Calculated properties

r²SCAN+rVV10 gives Be+Si co-substituted GaN in the zinc blende structure (cation site fractions: Be 12.5%, Si 12.5%) (cell and ions relaxed to zero stress, single Ga36Be6Si6N48 SQS cell) a mean Bader charge of Ga of 1.65 e, a mean Bader charge of Si of 3.14 e, a mean Bader charge of Be of 1.73 e and a mean Bader charge of N of -1.85 e.